{"formula": "BaCa2Se3", "sg": "P-3m1", "xc": "r²SCAN+rVV10 shifted to the HSE06 gap", "onset of direct absorption at 1 per μm [eV]": 3.40, "theoretical onset above band gap [eV]": 0.73, "onset of direct absorption at 10 per μm [eV]": 3.56, "direct absorption at 589 nm [per μm]": 0.00, "efficiency of an ideal solar cell 0.5 μm thick by direct absorption [%]": 1.3}
{"formula": "BaFe2O4", "sg": "Cmc21", "xc": "r²SCAN+U shifted to the HSE06 gap", "onset of direct absorption at 1 per μm [eV]": 4.67, "theoretical onset above band gap [eV]": 0.01, "onset of direct absorption at 10 per μm [eV]": 4.73, "direct absorption at 589 nm [per μm]": 0.00, "efficiency of an ideal solar cell 0.5 μm thick by direct absorption [%]": 0.0}
{"formula": "monoclinic C7H7CaNO6", "sg": "C2/c, no. 15", "xc": "r²SCAN+rVV10 shifted to the HSE06 gap", "onset of direct absorption at 1 per μm [eV]": 5.16, "theoretical onset above band gap [eV]": 0.12, "onset of direct absorption at 10 per μm [eV]": 5.34, "direct absorption at 589 nm [per μm]": 0.00, "efficiency of an ideal solar cell 0.5 μm thick by direct absorption [%]": 0.0}
{"formula": "triclinic C14H10BrNO2", "sg": "P-1, no. 2", "xc": "r²SCAN+rVV10 shifted to the HSE06 gap", "onset of direct absorption at 1 per μm [eV]": 4.76, "theoretical onset above band gap [eV]": 0.22, "onset of direct absorption at 10 per μm [eV]": 4.83, "direct absorption at 589 nm [per μm]": 0.00, "efficiency of an ideal solar cell 0.5 μm thick by direct absorption [%]": 0.0}
{"formula": "tetragonal nickel cobalt fluoride (NiCo2F6)", "sg": "P4_2/mnm, no. 136", "xc": "r²SCAN+U shifted to the HSE06 gap", "onset of direct absorption at 1 per μm [eV]": 5.49, "theoretical onset above band gap [eV]": 0.38, "onset of direct absorption at 10 per μm [eV]": 6.49, "direct absorption at 589 nm [per μm]": 0.00, "efficiency of an ideal solar cell 0.5 μm thick by direct absorption [%]": 0.0}
{"formula": "trigonal barium beryllium oxide (BaBeO2)", "sg": "P3_121, no. 152", "xc": "r²SCAN shifted to the HSE06 gap", "onset of direct absorption at 1 per μm [eV]": 6.06, "theoretical onset above band gap [eV]": 0.26, "onset of direct absorption at 10 per μm [eV]": 6.53, "direct absorption at 589 nm [per μm]": 0.00, "efficiency of an ideal solar cell 0.5 μm thick by direct absorption [%]": 0.0}
{"formula": "orthorhombic Tb(HSeO3)(SeO3)·2H2O", "sg": "P2_12_12_1, no. 19", "xc": "r²SCAN+rVV10 shifted to the HSE06 gap", "remark": "4f levels left out", "onset of direct absorption at 1 per μm [eV]": 6.26, "theoretical onset above band gap [eV]": 0.11, "onset of direct absorption at 10 per μm [eV]": 6.31, "direct absorption at 589 nm [per μm]": 0.00, "efficiency of an ideal solar cell 0.5 μm thick by direct absorption [%]": 0.0}
{"formula": "K2Cd(TeO3)2", "sg": "R-3m", "xc": "r²SCAN shifted to the HSE06 gap", "onset of direct absorption at 1 per μm [eV]": 4.82, "theoretical onset above band gap [eV]": 0.00, "onset of direct absorption at 10 per μm [eV]": 5.07, "direct absorption at 589 nm [per μm]": 0.00, "efficiency of an ideal solar cell 0.5 μm thick by direct absorption [%]": 0.0}
{"formula": "β-BeO", "xc": "r²SCAN shifted to the HSE06 gap", "onset of direct absorption at 1 per μm [eV]": 9.23, "theoretical onset above band gap [eV]": 0.09, "onset of direct absorption at 10 per μm [eV]": 9.75, "direct absorption at 589 nm [per μm]": 0.00, "efficiency of an ideal solar cell 0.5 μm thick by direct absorption [%]": 0.0}
{"formula": "Sn3(PO4)F3", "sg": "R3", "xc": "r²SCAN shifted to the HSE06 gap", "onset of direct absorption at 1 per μm [eV]": 4.92, "theoretical onset above band gap [eV]": 0.04, "onset of direct absorption at 10 per μm [eV]": 5.03, "direct absorption at 589 nm [per μm]": 0.00, "efficiency of an ideal solar cell 0.5 μm thick by direct absorption [%]": 0.0}
{"formula": "triclinic C7H14ClN10O6Sm", "sg": "P-1, no. 2", "xc": "r²SCAN+rVV10 shifted to the HSE06 gap", "remark": "4f levels left out", "onset of direct absorption at 1 per μm [eV]": 5.36, "theoretical onset above band gap [eV]": 0.02, "onset of direct absorption at 10 per μm [eV]": 5.45, "direct absorption at 589 nm [per μm]": 0.00, "efficiency of an ideal solar cell 0.5 μm thick by direct absorption [%]": 0.0}
{"formula": "monoclinic calcium cobalt tantalum oxide (Ca2CoTaO6)", "sg": "P2_1/m, no. 11", "xc": "r²SCAN+U shifted to the HSE06 gap", "onset of direct absorption at 1 per μm [eV]": 3.12, "theoretical onset above band gap [eV]": 0.03, "onset of direct absorption at 10 per μm [eV]": 3.16, "direct absorption at 589 nm [per μm]": 0.00, "efficiency of an ideal solar cell 0.5 μm thick by direct absorption [%]": 3.2}
{"formula": "hexagonal CsGdSeS", "sg": "P6_3mc, no. 186", "xc": "r²SCAN+rVV10 shifted to the HSE06 gap", "onset of direct absorption at 1 per μm [eV]": 3.29, "theoretical onset above band gap [eV]": 0.49, "onset of direct absorption at 10 per μm [eV]": 3.47, "direct absorption at 589 nm [per μm]": 0.00, "efficiency of an ideal solar cell 0.5 μm thick by direct absorption [%]": 3.2}
{"formula": "orthorhombic rubidium gadolinium nickel oxide (RbGdNiO3)", "sg": "Cmcm, no. 63", "xc": "r²SCAN+U shifted to the HSE06 gap", "onset of direct absorption at 1 per μm [eV]": 3.55, "theoretical onset above band gap [eV]": 0.07, "onset of direct absorption at 10 per μm [eV]": 5.32, "direct absorption at 589 nm [per μm]": 0.00, "efficiency of an ideal solar cell 0.5 μm thick by direct absorption [%]": 1.0}
{"formula": "monoclinic gadolinium yttrium oxide (Gd3Y13O24)", "sg": "C2, no. 5", "xc": "r²SCAN shifted to the HSE06 gap", "onset of direct absorption at 1 per μm [eV]": 5.62, "theoretical onset above band gap [eV]": 0.12, "onset of direct absorption at 10 per μm [eV]": 6.38, "direct absorption at 589 nm [per μm]": 0.00, "efficiency of an ideal solar cell 0.5 μm thick by direct absorption [%]": 0.0}
{"formula": "monoclinic Sr2H3B5O11", "sg": "C2, no. 5", "xc": "r²SCAN shifted to the HSE06 gap", "onset of direct absorption at 1 per μm [eV]": 7.57, "theoretical onset above band gap [eV]": 0.20, "onset of direct absorption at 10 per μm [eV]": 8.58, "direct absorption at 589 nm [per μm]": 0.00, "efficiency of an ideal solar cell 0.5 μm thick by direct absorption [%]": 0.0}